{"formula": "HfZrO4", "sg": "Pc", "case": "F on O's site next to Ti on Hf's site, polar orthorhombic phase, Hf and Zr in alternate (001) planes, charge -1, spin 1, on the O site with 2 Hf and 1 Zr at a mean 2.11 Å, about C1 symmetry, nucleus: O with 2 Zr at 2.09 to 2.21 Å, 1 Hf at 2.13 Å and 1 Ti at 2.22 Å, 2.22 Å from the atom with the most spin", "xc": "HSE06", "isotropic ¹⁷O hyperfine coupling a [MHz]": 1.14, "axial ¹⁷O hyperfine coupling b (A∥ = a + 2b) [MHz]": -0.91, "quadrupole coupling eQVzz/h of ¹⁷O [MHz]": -1.23, "field-gradient asymmetry η": 0.67, "net spin on the atom (in its Voronoi cell) [electrons]": 0.037, "net p spin on the atom (in its PAW sphere) [electrons]": 0.005}
{"formula": "beta-Ga2O3", "case": "Au replacing Ga (Au_Ga), charge +1, spin 1/2, on the Ga site with 6 O at a mean 2.00 Å, about C1 symmetry, nucleus: O with 2 Ga at 1.87 to 2.00 Å and 1 Au at 2.00 Å, 2.0 Å from the atom with the most spin", "xc": "DD-PBE0 on HSE06 geometries", "isotropic ¹⁷O hyperfine coupling a [MHz]": -12.7, "axial ¹⁷O hyperfine coupling b (A∥ = a + 2b) [MHz]": -6.14, "net spin on the atom (in its Voronoi cell) [electrons]": 0.032}